Task: estimate the r2SCAN result for MgZn2Se3 [P-4m2] (remark: without LO-TO splitting).
Answer: highest zone-center phonon frequency 347 cm-1

Task: estimate the Stillinger-Weber (force field) result for HgZnSeS [Cc] (+2.4% uniaxial strain along [010], other dimensions held) (remark: without LO-TO splitting).
Answer: highest zone-center phonon frequency 423 cm-1

Task: estimate the PBEsol result for ScAlSi2O7 [C2] (remark: without LO-TO splitting).
Answer: highest zone-center phonon frequency 1080 cm-1

Q: What does MACE-MPA-0 (machine-learned potential) give for Cd2Zn2S3Se [Cmm2] (remark: without LO-TO splitting)?
A: The highest zone-center phonon frequency is 273 cm-1.

Task: estimate the HSE06 result for Ta4GeSn3 [Cmmm] (remark: without LO-TO splitting).
Answer: highest zone-center phonon frequency 221 cm-1

Q: What does PET-MAD-S 1.6 (machine-learned potential) give for AuLaO2 [R-3m] (remark: without LO-TO splitting)?
A: The highest zone-center phonon frequency is 636 cm-1.

Q: What does r2SCAN give for Nb3Pd2 [I4/mmm] (under biaxial strain of -3% in the (001) plane) (remark: without LO-TO splitting)?
A: The highest zone-center phonon frequency is 233 cm-1.

Q: What does r2SCAN give for alpha-PbO2-type germanium dioxide [Pbcn] (+1.5% equibiaxial strain in (001), other strain components zero) (remark: without LO-TO splitting)?
A: The highest zone-center phonon frequency is 781 cm-1.
As measured, unstrained GeO2 (rutile, P42/mnm) has a highest zone-centre phonon of 870 cm⁻¹ (single crystal, B2g, Raman).